In2 Mg7 Zn2 [#12] by r2SCAN => interband ε2 (3 eV) 4.9, interband ε2 (5 eV) 0.98
La1 Ni1 Zn3 [#63] by r2SCAN => interband ε2 (3 eV) 10, interband ε2 (5 eV) 5.0
Al1 Pd1 Sc1 Zn1 [#216] by r2SCAN => interband ε2 (3 eV) 8.6, interband ε2 (5 eV) 9.7
Al2 Y2 Zn1 [#71] by r2SCAN => interband ε2 (3 eV) 12, interband ε2 (5 eV) 8.0
Ir4 Si4 Sr3 [#217] by r2SCAN => interband ε2 (3 eV) 7.3, interband ε2 (5 eV) 9.3
hcp gold [#194] by r2SCAN => interband ε2 (3 eV) 7.4, interband ε2 (5 eV) 4.4
TmAu3 [Pmmn] by r2SCAN => interband ε2 (3 eV) 7.4, interband ε2 (5 eV) 7.0
In1 Ti2 Zr2 [#139] by r2SCAN => interband ε2 (3 eV) 15, interband ε2 (5 eV) 7.4
Hf2 Ni2 Zr1 [#127] by r2SCAN => interband ε2 (3 eV) 11, interband ε2 (5 eV) 9.7
In5 Pd1 [#51] by r2SCAN => interband ε2 (0.5 eV) 87, interband ε2 (0.75 eV) 101, interband ε2 (1 eV) 95, interband ε2 (1.25 eV) 76, interband ε2 (1.5 eV) 51, interband ε2 (2 eV) 25
Hf1 Sn1 Ta2 [#11] by r2SCAN => interband ε2 (0.5 eV) 64, interband ε2 (0.75 eV) 38, interband ε2 (1 eV) 26, interband ε2 (1.25 eV) 21, interband ε2 (1.5 eV) 25, interband ε2 (2 eV) 20
Cu1 La3 Ru2 [#123] by r2SCAN => interband ε2 (3 eV) 16, interband ε2 (5 eV) 8.1
Ca1 Co1 P1 [#12] by r2SCAN => interband ε2 (3 eV) 5.4, interband ε2 (5 eV) 6.0
Ga1 La4 S2 Se1 [#10] by r2SCAN+rVV10 => interband ε2 (0.5 eV) 28, interband ε2 (0.75 eV) 26, interband ε2 (1 eV) 22, interband ε2 (1.25 eV) 17, interband ε2 (1.5 eV) 12, interband ε2 (2 eV) 5.9
Ti4RhIr [P4/mmm] by r2SCAN => interband ε2 (3 eV) 16, interband ε2 (5 eV) 12
Ir6 Rh5 Zn1 [#71] by r2SCAN => interband ε2 (3 eV) 17, interband ε2 (5 eV) 5.2
As2 Yb1 Zn2 [#164] by r2SCAN => interband ε2 (0.5 eV) 9.9, interband ε2 (0.75 eV) 8.7, interband ε2 (1 eV) 7.3, interband ε2 (1.25 eV) 5.8, interband ε2 (1.5 eV) 5.9, interband ε2 (2 eV) 4.2
Au3 Ca2 In1 [#69] by r2SCAN => interband ε2 (3 eV) 7.0, interband ε2 (5 eV) 6.6
ScPd5Al4 [P4/mmm] by r2SCAN => interband ε2 (0.5 eV) 61, interband ε2 (0.75 eV) 37, interband ε2 (1 eV) 23, interband ε2 (1.25 eV) 13, interband ε2 (1.5 eV) 8.3, interband ε2 (2 eV) 5.7
In2 Mg5 Si2 [#64] by r2SCAN => interband ε2 (3 eV) 17, interband ε2 (5 eV) 3.3
Y2W2Si2C [C2/m] by r2SCAN => interband ε2 (3 eV) 13, interband ε2 (5 eV) 9.7
Ba1 In2 Pd1 [#63] by r2SCAN => interband ε2 (3 eV) 10, interband ε2 (5 eV) 4.3
ThRuH3 [Cmcm] by r2SCAN => interband ε2 (0.5 eV) 0.98, interband ε2 (0.75 eV) 5.6, interband ε2 (1 eV) 6.4, interband ε2 (1.25 eV) 6.8, interband ε2 (1.5 eV) 7.7, interband ε2 (2 eV) 10
Al2 Au8 Bi1 [#12] by r2SCAN => interband ε2 (0.5 eV) 112, interband ε2 (0.75 eV) 89, interband ε2 (1 eV) 65, interband ε2 (1.25 eV) 47, interband ε2 (1.5 eV) 35, interband ε2 (2 eV) 21
Al8 Au5 Si2 Y2 [#65] by r2SCAN => interband ε2 (0.5 eV) 82, interband ε2 (0.75 eV) 57, interband ε2 (1 eV) 37, interband ε2 (1.25 eV) 23, interband ε2 (1.5 eV) 15, interband ε2 (2 eV) 8.9
Ag1 Al1 In2 [#160] by r2SCAN => interband ε2 (3 eV) 7.7, interband ε2 (5 eV) 1.5
Mg1 Ra1 Si1 [#129] by r2SCAN => interband ε2 (3 eV) 17, interband ε2 (5 eV) 4.7
Al3 Pd2 Ti1 [#123] by r2SCAN => interband ε2 (0.5 eV) 54, interband ε2 (0.75 eV) 47, interband ε2 (1 eV) 36, interband ε2 (1.25 eV) 27, interband ε2 (1.5 eV) 29, interband ε2 (2 eV) 16
Ag1 Pt1 Zn4 [#12] by r2SCAN => interband ε2 (0.5 eV) 84, interband ε2 (0.75 eV) 49, interband ε2 (1 eV) 37, interband ε2 (1.25 eV) 22, interband ε2 (1.5 eV) 16, interband ε2 (2 eV) 15
Al3 Pt1 Y2 [#194] by r2SCAN => interband ε2 (0.5 eV) 61, interband ε2 (0.75 eV) 42, interband ε2 (1 eV) 23, interband ε2 (1.25 eV) 19, interband ε2 (1.5 eV) 15, interband ε2 (2 eV) 21
Y4CuAl12 [Im-3m] by r2SCAN => interband ε2 (3 eV) 18, interband ε2 (5 eV) 7.7
Ag5 Sr1 Zn2 [#71] by r2SCAN => interband ε2 (0.5 eV) 100, interband ε2 (0.75 eV) 51, interband ε2 (1 eV) 44, interband ε2 (1.25 eV) 25, interband ε2 (1.5 eV) 17, interband ε2 (2 eV) 7.3